DFT results

Crystal & Space group & Method & E_form [eV/atom] \\
\hline
Sb6O8Se & R-3 & HSE06 & -1.08 \\
TlCu3S3 (thallium copper sulfide) & Pm-3n, no. 223 & r2SCAN & -0.33 \\
Ba7PbRu16O48 (barium lead ruthenium oxide) & P-31m, no. 162 & r2SCAN & -1.60 \\
YMg3Ga2 intermetallic & P-62m, no. 189 & r2SCAN & -0.37 \\
magnesium thiogallate & Imma, no. 74 & r2SCAN & -0.99 \\
double perovskite Sr2MgTeO6 & I4/m, no. 87 & r2SCAN+U+rVV10 & -2.66 \\
Li2RhIn & F-43m & r2SCAN & -0.41 \\
MnPdO4 (manganese palladium oxide) & P21/c, no. 14 & r2SCAN & -1.21 \\